Crystal, Symmetry, System, Functional, Distance between K and its nearest neighbor Te in the 0 charge state [Å], "K off-site displacement, q = 0 [Å]", Distance between K and its nearest neighbor Te in the -1 charge state [Å], "K off-site displacement, q = -1 [Å]", Distance between K and its nearest neighbor Te in the -2 charge state [Å], "K off-site displacement, q = -2 [Å]"
2H-MoTe2, P63/mmc, point defect K(Mo), HSE06, 2.98, 0.36, 3.00, 0.12, 3.01, 0.05